- cubic Ba3NTe in Pm-3m, cubic: r²SCAN+rVV10, for the best-conducting or the mean polarisation energy ħω_pl of the lowest plasma resonance (highest-conductivity or mean polarisation) 1.84 eV
- Ba5Hg3 in P63/mcm, wavelength: 555, thickness: 10: r²SCAN, for the best-conducting or the mean polarisation (remark: above a zero of ε1 at 0.80 eV that is too damped to count) energy ħω_pl of the lowest plasma resonance (highest-conductivity or mean polarisation) 6.83 eV
- Li22Cu7Ge7Te4 in R3m: r²SCAN+rVV10, for the best-conducting or the mean polarisation energy ħω_pl of the lowest plasma resonance (highest-conductivity or mean polarisation) 2.04 eV
- triclinic Ca2Sc4O7 (calcium scandium oxide) in P-1, triclinic: r²SCAN, for the best-conducting or the mean polarisation energy ħω_pl of the lowest plasma resonance (highest-conductivity or mean polarisation) 2.18 eV
- hexagonal intermetallic Na2PtIn in P63/mmc, hexagonal: r²SCAN, for the best-conducting or the mean polarisation energy ħω_pl of the lowest plasma resonance (highest-conductivity or mean polarisation) 6.89 eV
- trigonal Au2Al7N7 (gold aluminum nitride) in P3m1, trigonal: r²SCAN, for the best-conducting or the mean polarisation (remark: above a zero of ε1 at 0.56 eV that is too damped to count) energy ħω_pl of the lowest plasma resonance (highest-conductivity or mean polarisation) 1.34 eV
- hexagonal W5Nb3Ti2Si8N22 in P-6m2, hexagonal: r²SCAN, for the best-conducting or the mean polarisation (remark: above a zero of ε1 at 1.44 eV that is too damped to count) energy ħω_pl of the lowest plasma resonance (highest-conductivity or mean polarisation) 16.78 eV
- orthorhombic Pr2AlGe4 (praseodymium aluminum germanide) in Pnma, orthorhombic, wavelength: 633, thickness: 10: PBEsol, for the best-conducting or the mean polarisation (remark: above a zero of ε1 at 2.36 eV that is too damped to count) energy ħω_pl of the lowest plasma resonance (highest-conductivity or mean polarisation) 14.76 eV
- tetragonal intermetallic MgIn2 in P4/nmm, tetragonal: r²SCAN+rVV10, for the best-conducting or the mean polarisation energy ħω_pl of the lowest plasma resonance (highest-conductivity or mean polarisation) 11.19 eV
- rhombohedral Al5Pd2AgO10H2 in R-3m, rhombohedral: r²SCAN, for the best-conducting or the mean polarisation (remark: above a zero of ε1 at 1.53 eV that is too damped to count) energy ħω_pl of the lowest plasma resonance (highest-conductivity or mean polarisation) 23.05 eV
- Zr3Se4 in Cmmm: r²SCAN, for the best-conducting or the mean polarisation (remark: above a zero of ε1 at 2.24 eV that is too damped to count) energy ħω_pl of the lowest plasma resonance (highest-conductivity or mean polarisation) 19.43 eV
- BaAg2 in P6/mmm: r²SCAN, for the best-conducting or the mean polarisation (remark: above a zero of ε1 at 1.35 eV that is too damped to count) energy ħω_pl of the lowest plasma resonance (highest-conductivity or mean polarisation) 7.77 eV
- Ta3Zn2Al10 in C2/m: r²SCAN, for the best-conducting or the mean polarisation (remark: above a zero of ε1 at 0.62 eV that is too damped to count) energy ħω_pl of the lowest plasma resonance (highest-conductivity or mean polarisation) 17.56 eV
- cubic FeHf4S8 (iron hafnium sulfide) in F-43m, cubic, wavelength: 555, thickness: 200: r²SCAN+rVV10, for the best-conducting or the mean polarisation (remark: above a zero of ε1 at 1.23 eV that is too damped to count) energy ħω_pl of the lowest plasma resonance (highest-conductivity or mean polarisation) 20.16 eV
- tetragonal intermetallic V2CoNi in P4/mmm, tetragonal, wavelength: 1000, thickness: 10: PBEsol, for the best-conducting or the mean polarisation (remark: above a zero of ε1 at 0.95 eV that is too damped to count) energy ħω_pl of the lowest plasma resonance (highest-conductivity or mean polarisation) 13.71 eV
- rhombohedral In2SbTe in R-3m, rhombohedral: r²SCAN+rVV10, for the best-conducting or the mean polarisation (remark: above a zero of ε1 at 1.20 eV that is too damped to count) energy ħω_pl of the lowest plasma resonance (highest-conductivity or mean polarisation) 14.06 eV
- tetragonal intermetallic KTl15Bi4 in P4/mmm, tetragonal: r²SCAN+rVV10, for the best-conducting or the mean polarisation energy ħω_pl of the lowest plasma resonance (highest-conductivity or mean polarisation) 10.50 eV
- rhombohedral BaY3Te4 (barium yttrium telluride) in R-3m, rhombohedral: r²SCAN, for the best-conducting or the mean polarisation (remark: above a zero of ε1 at 1.93 eV that is too damped to count) energy ħω_pl of the lowest plasma resonance (highest-conductivity or mean polarisation) 14.47 eV
- cubic intermetallic Ca4TlPb3 in Im-3m, cubic: r²SCAN, for the best-conducting or the mean polarisation energy ħω_pl of the lowest plasma resonance (highest-conductivity or mean polarisation) 11.55 eV
- cubic LiSc3O3 (lithium scandium oxide) in Pm-3m, cubic: r²SCAN, for the best-conducting or the mean polarisation (remark: above a zero of ε1 at 1.41 eV that is too damped to count) energy ħω_pl of the lowest plasma resonance (highest-conductivity or mean polarisation) 12.25 eV
- monoclinic Sc5HfTi2N8 (scandium hafnium titanium nitride) in C2/m, monoclinic: r²SCAN, for the best-conducting or the mean polarisation energy ħω_pl of the lowest plasma resonance (highest-conductivity or mean polarisation) 1.91 eV
- monoclinic In8Hf2O15 (indium hafnium oxide) in C2/c, monoclinic, wavelength: 633, thickness: 10: r²SCAN, for the best-conducting or the mean polarisation energy ħω_pl of the lowest plasma resonance (highest-conductivity or mean polarisation) 1.47 eV
- Ti3Si in P63/mmc: r²SCAN, for the best-conducting or the mean polarisation (remark: above a zero of ε1 at 0.99 eV that is too damped to count) energy ħω_pl of the lowest plasma resonance (highest-conductivity or mean polarisation) 17.17 eV
- cubic perovskite TaSrO3 in Pm-3m, cubic: r²SCAN, for the best-conducting or the mean polarisation energy ħω_pl of the lowest plasma resonance (highest-conductivity or mean polarisation) 2.63 eV